DFT results

When Sr₆Au₉Ag₃Al₁₀Cd₂ (No. 1) (middle pair) is calculated with DFT-r2SCAN, the density of states within about 0.4 eV of the Fermi level is 0.446 states/eV per atom and the interaction energy of the pair (negative for attraction) is 0.106 eV. We ran r2SCAN+SOC on the (110) surface of CaY2Au2CuIn3 (Amm2) (5.4 Å film) (remark: doubtful: it includes the strain energy of another functional's geometry) and found that its surface energy is 1.2 J/m². We ran DFT (LDA) on the (001) surface of ZrTiN2 (I41/amd) (6.6 Å film) and found that its work function is 2.9 eV. When an Al_{In} center in InGeTe (No. 166) (substituted fraction x = 1/8) is calculated with vdW-DF2, the calculated gap between filled and empty levels is 0.000 eV.